With r2SCAN+rVV10, we obtain for a Fe dopant on a Pt site (next to 5 Se and 1 Te) in Pt$_{2}$Ti$_{2}$Se$_{7}$Te (#6) (1 in 4) a substitutional energy of 0.77 eV.

With DFT-r2SCAN, we obtain for a neutral Cd interstitial in SnCdCl$_{6}$ (#148) (32-atom cell, from the pure elements) a defect formation enthalpy ΔH$_{f}$ of -0.55 eV.

Calculations on a F dopant on an O site (site 2 of 4) in SnCd$_{2}$Si$_{2}$O$_{8}$ (#12) (1 in 16) with DFT-r2SCAN yield a cell length a of 13.43 Å, a unit cell dimension b of 3.050 Å, a c of 10.41 Å, a mean nearest-neighbor distance d$_{NN}$ of the dopant site of 1.625 Å and a volume change per atom of 2.412 %.

Calculations on the (100) surface of Hg3ZnTe4 (I-42m) (6.4 Å film) with DFT-r2SCAN (remark: doubtful: the cells may differ in a second way, such as a distortion that only some of them made, so their differences needn't come from the stated change) yield a conduction band minimum below the vacuum level of 4.20 eV.

With DFT-r2SCAN, we obtain for the (010) surface of Zn3Se2Te (Cc) (12.3 Å film) a theoretical bandgap of 2.15 eV.

Calculations on Ga$_{2}$In$_{3}$PAs$_{4}$(010) (#8) (4.2 Å film) with DFT-PBEsol yield a surface formation energy of 0.50 J m⁻².

With DFT (LDA), we obtain for Hf3ZrO8 (Pm) a theoretical largest E$_{g}$ near the Fermi energy of 3.136 eV and a theoretical energy separation between the highest filled and lowest empty states of 3.136 eV.

With OFR2, we obtain for CuNi$_{2}$Co$_{7}$ (#156) a density of states within about 0.4 eV of the Fermi energy of 0.840 states/eV per atom, an electron spin polarization in an energy window around E$_{F}$ of -62.13 % and a largest local magnetic moment (spin contribution) of 1.708 μB.